Simulation summary

beta-Si3N4, C_Si, N↑ − N↓ equivalent to 1 μB at q = -1 and 0 μB at q = -2 by DD-r²SCAN + one-dimensional multiphonon theory with HSE06 coupling (remark: one charge is never the lowest (negative U); from an extrapolated curve; other routes probably dominate; such values missed their lab check badly, and real capture can be far faster) => direct multiphonon capture cross-section at 300 K (hole capture at charge -2) 6.1e-21 cm²
cubic InP [F-43m], V_P at the In core of the full 60° dislocation, Burgers vector 1/2⟨110⟩, line along ⟨110⟩, glide plane (111), core structure: glide set, with a 5/7 ring and a single period, one defect per 16.7 Å of line by HSE06 on r²SCAN geometries (remark: not checked against measurements; includes the potential of a charged line, which depends on the cell) => transition level above the bulk valence band (+1/-1, at the core) 0.69 eV
second intermediate along the aqueous Br2 oxidation pathway of the In-P bond in In(OH)2(H2O)-PH2, a model cluster for InP, 3 further explicit waters, etchant at 1 mol/L, multistep oxidation; at this point: with the bond whole and no new group other than water on the metal after the oxidant has split by B3LYP-D4/C-PCM => In-P distance (bond to the leaving group) 2.867 Å
aqueous SiF3-C2H5, before any attack on the bond shown by the dash by ωB97M-V/SMD//B3LYP-D4 => Si-C Wiberg bond order (bond to the leaving group) 0.83, intrinsic atomic orbital charge on the central Si 2.03 e, intrinsic atomic orbital charge on the leaving C -0.77 e, HOMO energy -11.479 eV, LUMO energy (may be a diffuse state) 0.902 eV
Si(100)-(2×1), with one NH2 and one H on each dimer, and every NH2 on the same side of the row, Ga atom (bonded to 3 C, and to N of the surface) of intact adsorbed GaMe3, coverage 0.85 per nm² by HSE06 ΔSCF on r²SCAN+rVV10 geometries (remark: its lab check passed, but had no case like this; its calibration, in a metal, may not carry over) => core-level Ga 2p3/2 binding energy (from the vacuum level of the adsorbate-free surface, calibrated to one measured line) 1120.23 eV
amorphous indium gallium zinc oxide with an atomic ratio of In:Ga:Zn = 1:1:4, Zn atom (bonded to 4 O; 2.96 Å from the defect) at an O vacancy (charge 0; the missing O was bonded to 3 Zn; nearest metals Zn at 1.6 Å, Zn at 1.7 Å, Zn at 2.1 Å, Zn at 3.0 Å and Zn at 3.0 Å) by r2SCAN (remark: not checked against measurements; a learned potential made the glass; with the core hole its sign may differ) => initial-state Zn 1s binding-energy shift (relative to its element's mean in the defect-free film) 0.10 eV, initial-state Zn 1s binding-energy shift (relative to the same atom without the defect) 0.09 eV
CH3N(CH2)CH2CH(CH3)O(ads) → CH3NCH2CH(CH3)O(ads) + CH2(ads) on Al/Cu-terminated θ CuAl2(101) by harmonic transition-state theory on r²SCAN+rVV10//rev-vdW-DF2 (remark: the same calculation in rev-vdW-DF2 missed its lab check on barriers; the surface itself rearranges) => log10 of the forward rate constant in s⁻¹ (200 °C) 3.2, log10 of the forward rate constant in s⁻¹ (300 °C) 5.1, log10 of the forward rate constant in s⁻¹ (400 °C) 6.4
reaction CH4* → CH3* + H* on Si-terminated IrSi(011) (axes b < a < c) precovered with 8.9 CH3 per nm², slab cell with a surface area of 1.57 nm² by rev-vdW-DF2 (remark: the layer has a lower arrangement that the search missed; counts from the reactant's rearranged layer; the top may be too high, as its layer is in a higher form than the reactant's) => C-H distance in the transition state (breaking bond) 1.45 Å, magnitude of the transition state's imaginary frequency (rigid slab) 710 cm-1, net Bader charge on the adsorbate in the transition state 0.00 e, zero-point correction to the forward barrier -0.07 eV
α-quartz SiO2 [P3221], N on O's site next to interstitial Li, charge +1, spin 1/2, about C1 symmetry, nucleus: Si with 3 O at 1.60 to 1.61 Å and 1 N at 1.73 Å, 1.73 Å from the atom with the most spin by r²SCAN on HSE06 geometries (remark: the isotropic part lacks core polarization) => isotropic ²⁹Si hyperfine coupling a 37.3 MHz, axial ²⁹Si hyperfine coupling b (A∥ = a + 2b) -0.55 MHz
reaction SiF3-OGa(OH)2(H2O) + HF (aqueous Si–O cleavage, Ga silicate cluster model), 3 additional explicit H₂O, etchant at 1 mol L⁻¹, alternative pathway (associative) rather than the lowest found by PBE0-D3(BJ)/SMD//B3LYP-D4 (remark: this method missed its lab check; the metal has fewer neighbors than in many solids, so may react far more easily than its film; the metal may hold too few waters; forms with a further bridge, which can be much lower, were left out) => Gibbs energy barrier at 25 °C (largest rise from the reactants or any minimum reached first) 39.3 kJ/mol
reaction Si2H6* → 2 SiH3* on Ni/Si-terminated NiSi(010) (axes b < a < c) by harmonic transition-state theory on RPBE//rev-vdW-DF2 => log10 of the reaction probability per collision from the gas (300 °C) -3.2
(110)-oriented GaP with a clean surface, etch step *GaCl2 + HCl(g) → *GaCl2-Cl + H (on 1 P), where Cl is shared with Ga (HCl splitting its H-Cl bond; once the site has reacted with 2 HCl), 1.25 nm² slab cell by transition-state theory on ωB97M-V//r²SCAN+rVV10 (remark: not checked against measurements) => log10 of the rate of crossing the barrier in s⁻¹ (from the gas at 1 Torr, per free site, 25 °C) 3.8, log10 of the rate of crossing the barrier in s⁻¹ (from the gas at 1 Torr, per free site, 250 °C) 3.3, log10 of the rate of crossing the barrier in s⁻¹ (from the gas at 1 Torr, per free site, 600 °C) 3.1, log10 of the rate constant of crossing the barrier in s⁻¹ (from an intermediate, 25 °C) -8.0, log10 of the rate constant of crossing the barrier in s⁻¹ (from an intermediate, 250 °C) 0.9, log10 of the rate constant of crossing the barrier in s⁻¹ (from an intermediate, 600 °C) 5.7
antipolar Pbca phase of Hf0.75Zr0.25O2 with 3.12% Ge substitution on the cation sublattice, no applied stress, one SQS realization with cell contents Hf23Zr8GeO64 by r²SCAN+rVV10 => volume per cation site 32.90 Å³
amorphous Ga-Zn oxide (Ga:Zn = 1:1), Zn atom (bonded to 3 O and 1 H; to 3 O without the defect; 1.64 Å from the defect) at interstitial H (charge -1; as H on metal; nearest metals Zn at 1.6 Å, Zn at 1.6 Å, Ga at 2.7 Å, Ga at 3.0 Å and Ga at 3.4 Å) by HSE06 on r²SCAN geometries (remark: such values missed their lab check; a learned potential made the glass; usually not the lowest form at this charge; includes a lasting rearrangement of the glass) => quadrupole coupling C_Q of ⁶⁷Zn -24.5 MHz
luzonite-type AlGa3As4, Au_i, alloy with ordered site occupancies by DD-RSH-CAM (remark: a lower state may be missing; spin-orbit coupling matters here, and is left out; less sure for a partly filled d or f shell; this method missed its lab check) => transition level above valence band (+1/-1) 1.32 eV, transition level below conduction band (+1/-1) 0.57 eV
gaseous SiCl3(NEtMe), name: trichloro(ethylmethylamino)silane by binary-encounter-Bethe (BEB) theory on G0W0 levels//ωB97X-D3(BJ) (remark: not checked against measurements) => electron energy at the peak of the ionization cross section 72 eV